Task: estimate the PBEsol on rescaled r2SCAN geometries (VASP) result for Ni interstitial at the (111) intrinsic stacking fault in cubic germanium (space group Fd$\bar{3}$m) (in the q = 0 charge state) (remark: not checked against measurements).
Answer: segregation energy (on the lowest site in the fault, negative if bound) -0.203 eV

Q: What does PBEsol on r2SCAN geometries give for Cu substituting for Nb at the (112) coherent twin boundary in cubic columbium (space group Im$\bar{3}$m) (after a lateral shift from the ideal structure) (remark: not checked against measurements; the reference site may not be converged)?
A: The segregation energy (on the site nearest the fault plane, negative if bound) is -0.089 eV.

Task: estimate the RPBE on r2SCAN geometries result for Ru substituting for Cu at the (111) coherent twin boundary in cubic copper (space group Fm$\bar{3}$m) (remark: not checked against measurements).
Answer: segregation energy (on the site nearest the fault plane, negative if bound) 0.030 eV and segregation energy (on the lowest site near the fault, negative if bound) -0.007 eV

Task: estimate the RPBE on r2SCAN geometries result for gallium on the tungsten sublattice at the γ$_{us}$ configuration for (112) slip by 1/2[11$\bar{1}$] in cubic wolfram (space group Im$\bar{3}$m) (remark: not checked against measurements).
Answer: segregation energy (on the site nearest the fault plane, negative if bound) -0.918 eV

Q: What does HSE06 on r2SCAN geometries give for C_Si at the (111) intrinsic stacking fault in cubic elemental silicon (space group Fd$\bar{3}$m) (in the q = 0 charge state) (remark: not checked against measurements)?
A: The segregation energy (on the site nearest the fault plane, negative if bound) is 0.044 eV and the segregation energy (on the lowest site near the fault, negative if bound) is 0.000 eV.

Q: What does HSE06 on r2SCAN geometries give for Fe_Al at the (10$\bar{1}$0) IDB* inversion domain boundary in hexagonal aluminium nitride (space group P6$_3$mc) (in the q = 0 charge state) (remark: not checked against measurements)?
A: The segregation energy (on the site nearest the fault plane, negative if bound) is -0.019 eV.

Q: What does RPBE on r2SCAN geometries give for Y on Au's site at the top of the slip by 1/6[11-2] on (111) in Au (space group Fm-3m) (remark: not checked against measurements)?
A: The segregation energy (on the site nearest the fault plane, negative if bound) is -0.072 eV.

Q: What does PBEsol on r2SCAN geometries give for the O vacancy at the inversion domain boundary of the type IDB* on (10-10) in ZnO (space group P63mc) (charge 0) (remark: not checked against measurements)?
A: The segregation energy (on the site nearest the fault plane, negative if bound) is -0.058 eV and the segregation energy (on the lowest site near the fault, negative if bound) is -0.085 eV.